DFT results

Task: estimate the DFT (r2SCAN) result for Sr3Pd4Al4 (space group Immm, no. 71).
Answer: plasma frequency 3.83 eV, rms Fermi velocity 5.75 ×10⁵ m/s, resistivity times mean free path 20.4 ×10⁻¹⁶ Ω m², lowest plasma frequency 3.13 eV, highest plasma frequency 4.35 eV and resistivity times mean free path along best axis 15.4 ×10⁻¹⁶ Ω m²

Q: What does DFT (r2SCAN) give for La7Co2In2 (space group Cmmm, no. 65)?
A: The plasma frequency is 2.34 eV, the rms Fermi velocity is 2.51 ×10⁵ m/s, the resistivity times mean free path is 25.2 ×10⁻¹⁶ Ω m², the lowest plasma frequency is 2.07 eV, the highest plasma frequency is 2.72 eV and the resistivity times mean free path along best axis is 19.5 ×10⁻¹⁶ Ω m².

Q: What does DFT (r2SCAN) give for Na3(CO3)2 (space group Pnnm)?
A: The plasma frequency is 1.03 eV, the rms Fermi velocity is 1.01 ×10⁵ m/s, the resistivity times mean free path is 49.3 ×10⁻¹⁶ Ω m², the lowest plasma frequency is 0.18 eV, the highest plasma frequency is 1.48 eV and the resistivity times mean free path along best axis is 24.8 ×10⁻¹⁶ Ω m².

Task: estimate the DFT (r2SCAN) result for ScNiRhPd (space group Pmmm, no. 47).
Answer: plasma frequency 4.92 eV, rms Fermi velocity 4.49 ×10⁵ m/s, resistivity times mean free path 9.92 ×10⁻¹⁶ Ω m², lowest plasma frequency 4.73 eV, highest plasma frequency 5.12 eV and resistivity times mean free path along best axis 9.22 ×10⁻¹⁶ Ω m²

Q: What does DFT (r2SCAN) give for TiNi5P (space group P4/mmm, no. 123)?
A: The plasma frequency is 2.69 eV, the rms Fermi velocity is 2.60 ×10⁵ m/s, the resistivity times mean free path is 21.0 ×10⁻¹⁶ Ω m², the lowest plasma frequency is 2.53 eV, the highest plasma frequency is 2.77 eV and the resistivity times mean free path along best axis is 17.5 ×10⁻¹⁶ Ω m².

Q: What does r2SCAN+rVV10 give for Au2SnTe3 (space group Imm2, no. 44)?
A: The plasma frequency is 1.50 eV, the rms Fermi velocity is 3.85 ×10⁵ m/s, the resistivity times mean free path is 91.5 ×10⁻¹⁶ Ω m², the lowest plasma frequency is 1.18 eV, the highest plasma frequency is 1.79 eV and the resistivity times mean free path along best axis is 71.0 ×10⁻¹⁶ Ω m².

Task: estimate the DFT (r2SCAN) result for MnPd6Sb2 (space group C2/m).
Answer: plasma frequency 4.43 eV, rms Fermi velocity 5.51 ×10⁵ m/s, resistivity times mean free path 14.4 ×10⁻¹⁶ Ω m², lowest plasma frequency 3.59 eV, highest plasma frequency 5.30 eV and resistivity times mean free path along best axis 10.3 ×10⁻¹⁶ Ω m²

Task: estimate the DFT (r2SCAN) result for BaPd3Pt2 (space group P6/mmm, no. 191).
Answer: plasma frequency 4.22 eV, rms Fermi velocity 4.17 ×10⁵ m/s, resistivity times mean free path 12.4 ×10⁻¹⁶ Ω m², lowest plasma frequency 3.30 eV, highest plasma frequency 5.63 eV and resistivity times mean free path along best axis 7.16 ×10⁻¹⁶ Ω m²

Q: What does DFT (r2SCAN) give for Hf6MoIr5 (space group Cmmm, no. 65)?
A: The plasma frequency is 4.96 eV, the rms Fermi velocity is 5.65 ×10⁵ m/s, the resistivity times mean free path is 11.7 ×10⁻¹⁶ Ω m², the lowest plasma frequency is 4.63 eV, the highest plasma frequency is 5.55 eV and the resistivity times mean free path along best axis is 9.58 ×10⁻¹⁶ Ω m².

Q: What does DFT (r2SCAN) give for Ca2Mg3Au4 (space group P2_1/c, no. 14)?
A: The plasma frequency is 4.05 eV, the rms Fermi velocity is 5.93 ×10⁵ m/s, the resistivity times mean free path is 18.9 ×10⁻¹⁶ Ω m², the lowest plasma frequency is 3.64 eV, the highest plasma frequency is 4.28 eV and the resistivity times mean free path along best axis is 16.7 ×10⁻¹⁶ Ω m².

Task: estimate the DFT (r2SCAN) result for Ba2In2Ge2As (space group C2/m, no. 12).
Answer: plasma frequency 2.49 eV, rms Fermi velocity 5.44 ×10⁵ m/s, resistivity times mean free path 46.7 ×10⁻¹⁶ Ω m², lowest plasma frequency 0.94 eV, highest plasma frequency 3.20 eV and resistivity times mean free path along best axis 28.2 ×10⁻¹⁶ Ω m²

Task: estimate the DFT (r2SCAN) result for LaRuPdSi2 (space group I-4m2, no. 119).
Answer: plasma frequency 3.87 eV, rms Fermi velocity 4.47 ×10⁵ m/s, resistivity times mean free path 16.4 ×10⁻¹⁶ Ω m², lowest plasma frequency 3.33 eV, highest plasma frequency 4.76 eV and resistivity times mean free path along best axis 11.7 ×10⁻¹⁶ Ω m²

Q: What does DFT (r2SCAN) give for CaIr5P2 (space group Immm, no. 71)?
A: The plasma frequency is 3.73 eV, the rms Fermi velocity is 4.16 ×10⁵ m/s, the resistivity times mean free path is 16.1 ×10⁻¹⁶ Ω m², the lowest plasma frequency is 3.10 eV, the highest plasma frequency is 4.09 eV and the resistivity times mean free path along best axis is 13.1 ×10⁻¹⁶ Ω m².

Q: What does DFT (r2SCAN) give for Ca2PdAg (space group Fm-3m, no. 225)?
A: The plasma frequency is 5.58 eV, the rms Fermi velocity is 7.62 ×10⁵ m/s and the resistivity times mean free path is 13.7 ×10⁻¹⁶ Ω m².

Task: estimate the DFT (r2SCAN) result for BaRh2In2 (space group P4/nmm, no. 129).
Answer: plasma frequency 2.95 eV, rms Fermi velocity 4.26 ×10⁵ m/s, resistivity times mean free path 26.0 ×10⁻¹⁶ Ω m², lowest plasma frequency 2.11 eV, highest plasma frequency 3.29 eV and resistivity times mean free path along best axis 20.7 ×10⁻¹⁶ Ω m²

Q: What does DFT (r2SCAN) give for Y5Ga2Al (space group I4/mcm)?
A: The plasma frequency is 1.81 eV, the rms Fermi velocity is 2.28 ×10⁵ m/s, the resistivity times mean free path is 37.5 ×10⁻¹⁶ Ω m², the lowest plasma frequency is 1.49 eV, the highest plasma frequency is 1.95 eV and the resistivity times mean free path along best axis is 32.6 ×10⁻¹⁶ Ω m².